DFT results

## In2GeSe4 in No. 12
r2SCAN with spin–orbit coupling results
remark: The undoped crystal's own electrons and holes change the coefficient by 10 μV/K or more up to 10¹⁹ per cm³ at 600 K and up to 10²⁰ at 900 K, and the second set's often at heavier doping and lower temperature too. Those values, of which some even have their sign reversed, hang on the gap, and on giving electrons and holes the same relaxation time. r2SCAN usually makes a gap too narrow. HSE06 gives these bands a gap of 0.56 eV
S (undoped, τ ∝ 1/DOS, 300 K): -329 uV/K
S (undoped, τ ∝ 1/DOS, 600 K): -146 uV/K
S (undoped, τ ∝ 1/DOS, 900 K): -99 uV/K

## ScGeF7 in No. 11, negative charge carriers (e⁻)
r2SCAN with spin–orbit coupling results
maximum PF/τ at 300 K: 7.5 ×10¹⁰ W/(m K² s)
maximum PF/τ at 600 K: 13 ×10¹⁰ W/(m K² s)
maximum PF/τ at 900 K: 18 ×10¹⁰ W/(m K² s)

## Y2WO6 (yttrium oxytungstate) in No. 19, for T = 300 K
r²SCAN results
cubic anharmonicity of the forces at classical thermal amplitudes as a percentage of the harmonic term: 14
% of heat-carrying phonon scattering from 4ph processes: 4
coherence contribution to lattice thermal conductivity in percent: 13

## LiFeSi2O6 in No. 15
r2SCAN+U results
remark: has imaginary modes
most negative phonon frequency: -46 cm⁻¹
maximum phonon frequency: 1165 cm⁻¹
highest longitudinal-optic mode frequency at the Brillouin zone centre: 1165 cm⁻¹